Computed values

Formula	Method	Result
Fm-3m KF(100) on I-42d CuGaS2(101)	r²SCAN+rVV10 with HSE06 band edges	VBO (KF relative to CuGaS2) -3.10 eV; CBO (KF relative to CuGaS2) 3.12 eV
SrSe (100) [Fm-3m] on a P (010) [Cmce] substrate	r²SCAN+rVV10 with HSE06 band edges	VBO (SrSe relative to P) -0.810 eV; CBO (SrSe relative to P) 1.74 eV
BiOBr (001) [P4/nmm] on a Ga2AsP (001) [P-4m2] [zincblende (100)] substrate	r²SCAN+rVV10 with HSE06 band edges	VBO (BiOBr relative to Ga2AsP) -3.17 eV; CBO (BiOBr relative to Ga2AsP) -2.13 eV
ZrO2 (110) [Pca2_1] on a SrSb2O6 (10-11) [P-31m] substrate, coincidence cell 3	r²SCAN+rVV10 with HSE06 band edges	VBO (ZrO2 relative to SrSb2O6) 0.618 eV; CBO (ZrO2 relative to SrSb2O6) 1.26 eV
MgO2H2 (0001) [P-3m1] on a BaMg2Bi2 (0001) [P-3m1] substrate	r²SCAN+rVV10 with HSE06 band edges	VBO (MgO2H2 relative to BaMg2Bi2) -4.96 eV; CBO (MgO2H2 relative to BaMg2Bi2) 1.01 eV
Si2N2O (110) [Cmc2_1] on a Ba2ZrS4 (001) [I4/mmm] substrate	r²SCAN+rVV10 with HSE06 band edges	VBO (Si2N2O relative to Ba2ZrS4) -0.554 eV; CBO (Si2N2O relative to Ba2ZrS4) 4.74 eV
C2/c LuNbO4(110) on P42/mmc PtS(110)	r²SCAN+rVV10 with HSE06 band edges	VBO (LuNbO4 relative to PtS) -2.67 eV; CBO (LuNbO4 relative to PtS) 0.971 eV
Fm-3m LiCl(100) on I-42d CaGeN2(001), fit 2	r²SCAN+rVV10 with HSE06 band edges	VBO (LiCl relative to CaGeN2) -2.33 eV; CBO (LiCl relative to CaGeN2) 1.55 eV